compound  space group  system  theory  remark  result
elemental silicon (Si)  Fd$\bar{3}$m, no. 227  Ti_i at the Lomer dislocation, Burgers vector 1/2⟨110⟩, line along ⟨110⟩, glide plane (001), core structure: 5/7 ring, one defect per 15.4 Å of line  HSE06 on r2SCAN geometries  the same calculation in r2SCAN missed its lab check; the clean core has a lower form, which was corrected for; the crystal between the cell's cores is strongly sheared  defect–dislocation binding energy at E$_F$ = E$_V$ + 0.23 eV, positive for attraction 0.37 eV; defect–dislocation binding energy at E$_F$ = E$_V$ + 0.93 eV, positive for attraction 0.56 eV
carborundum (SiC)  P6$_3$mc, no. 186  phosphorus on the silicon sublattice at the Si core of a basal 90° Shockley partial, 4H polytype, Burgers vector 1/3⟨1-100⟩, line along ⟨11-20⟩, glide plane (0001), core structure: glide set, with the double-period reconstruction, one defect per 12.3 Å of line  HSE06 on r2SCAN geometries  the same calculation in r2SCAN missed its lab check in Si  defect–dislocation binding energy for q = +1, positive for attraction 0.70 eV
gallium monoarsenide (GaAs)  F$\bar{4}$3m, no. 216  Te_As substitutional defect at a 30° Shockley partial with Ga core, Burgers vector 1/6⟨112⟩, line along ⟨110⟩, glide plane (111), core structure: glide set, with its core atoms paired along the line, one defect per 16.0 Å of line  DFT (r2SCAN)  this method missed its lab check in Si; includes the potential of a charged line, which depends on the cell  defect–dislocation binding energy at E$_F$ = E$_V$ + 0.18 eV, positive for attraction 0.43 eV; defect–dislocation binding energy at E$_F$ = E$_V$ + 0.88 eV, positive for attraction 0.43 eV